Simulation summary

Compound	Symmetry	System	Method	Result
rhombohedral Sb3Se2	R-3m	-3.6% equibiaxial strain in (0001)	LDA	density of states N(E) averaged over approximately EF ± 0.2 eV 0.526 states/eV per atom; average in-plane stress (tensile positive) -2.660 GPa
tetragonal CuGeTa	P4/nmm	-	HSE06	density of states N(E) averaged over approximately EF ± 0.2 eV 0.151 states/eV per atom
tetragonal CN2Ti2V	I4/mmm	-	optB88-vdW	density of states N(E) averaged over approximately EF ± 0.2 eV 0.424 states/eV per atom
orthorhombic AuMgPdPt	Pmmm	-	r²SCAN+D3(BJ)-ATM	density of states N(E) averaged over approximately EF ± 0.2 eV 0.526 states/eV per atom; mean Fermi velocity ⟨vF⟩ 5.399 10⁵ m/s; Drude plasma energy ħω_p averaged over directions 6.136 eV; direction-averaged ρλ 9.991 10⁻¹⁶ Ω m²
tetragonal BiO2Y2	I4/mmm	+1.2% equibiaxial strain in (100)	WC	density of states N(E) averaged over approximately EF ± 0.2 eV 0.123 states/eV per atom
trigonal CHf3N3Nb	P3m1	-	HSE06	density of states N(E) averaged over approximately EF ± 0.2 eV 0.190 states/eV per atom
tetragonal MnNi2Pt	P4/mmm	-	optB88-vdW	density of states N(E) averaged over approximately EF ± 0.2 eV 0.983 states/eV per atom; mean Fermi velocity ⟨vF⟩ 2.816 10⁵ m/s; near-EF spin polarization 7.08 %; largest on-site spin moment 3.368 Bohr magnetons
cubic AgInIrZr	F-43m	at the lattice parameters of ZrIrCuIn	TM	density of states N(E) averaged over approximately EF ± 0.2 eV 0.695 states/eV per atom; mean Fermi velocity ⟨vF⟩ 3.730 10⁵ m/s
tetragonal Mo2Ru	P4/mmm	-	r2SCAN	density of states N(E) averaged over approximately EF ± 0.2 eV 1.255 states/eV per atom; Drude plasma energy ħω_p averaged over directions 5.671 eV; intraband plasma energy for polarisation parallel to the basal plane 5.618 eV; Drude plasma frequency for light polarized along c 5.776 eV; direction-averaged ρλ 6.730 10⁻¹⁶ Ω m²; resistivity–mean free path product in the basal plane 6.662 10⁻¹⁶ Ω m²
tetragonal Ge2Hg2Sr	I4/mmm	at the lattice parameters of SrHg2In2	rev-vdW-DF2	density of states N(E) averaged over approximately EF ± 0.2 eV 0.347 states/eV per atom
rhombohedral Al4Ir2Ti	R-3m	at the lattice parameters of Ir2CuAl4	HSE06	density of states N(E) averaged over approximately EF ± 0.2 eV 0.219 states/eV per atom
orthorhombic Al3CuRu2	Cmmm	pressure: 2.5 GPa	SOGGA	density of states N(E) averaged over approximately EF ± 0.2 eV 0.312 states/eV per atom
tetragonal AlRh2W	I4/mmm	at the lattice parameters of TaRh2Al	r2SCAN	density of states N(E) averaged over approximately EF ± 0.2 eV 0.924 states/eV per atom; mean Fermi velocity ⟨vF⟩ 2.863 10⁵ m/s; Drude plasma energy ħω_p averaged over directions 4.473 eV; intraband plasma energy for polarisation parallel to the basal plane 4.689 eV; Drude plasma frequency for light polarized along c 4.005 eV; direction-averaged ρλ 8.610 10⁻¹⁶ Ω m²
Ta3TiMo2	P4/mmm	-	PBEsol	density of states N(E) averaged over approximately EF ± 0.2 eV 1.125 states/eV per atom; modulus of rigidity (Hill average) 68.29 GPa; VRH-averaged elastic modulus E 184.3 GPa; C11 347.8 GPa; C12 124.0 GPa; C13 149.5 GPa
CoIrGe2	Pmc21	on the lattice of RuIrGe2	r2SCAN	density of states N(E) averaged over approximately EF ± 0.2 eV 0.328 states/eV per atom; near-EF spin polarization 0.14 %; largest on-site spin moment 0.909 Bohr magnetons
tetragonal GeTiY	P4/nmm	-	PBEsol	density of states N(E) averaged over approximately EF ± 0.2 eV 1.071 states/eV per atom